Simulation summary

Task: estimate the r2SCAN+rVV10 with HSE06 band edges result for monolayer MoTe2 on Td-WTe2 (remark: this method failed a lab check: a barrier's change between two contacts, against spectra).
Answer: electron barrier 1.009 eV and hole barrier 0.367 eV

Task: estimate the r2SCAN+rVV10 with HSE06 band edges result for the tetragonal AgAlS2(110)/tetragonal BaTe2(101) heterojunction.
Answer: valence offset (film less substrate) -1.31 eV and conduction offset (film less substrate) 0.80 eV